According to MACE-MPA-0 (machine-learned potential), MgZnPbSnS4 (P2/m) has a θ<sub>D</sub> from elastic constants of 253.6 K.
According to PET-OMAD-S (machine-learned potential), AuInPd<sub>2</sub> (Pmm2) (remark: without LO-TO splitting) has a highest phonon wavenumber at q = 0 (without LO–TO splitting) of 184 cm-1.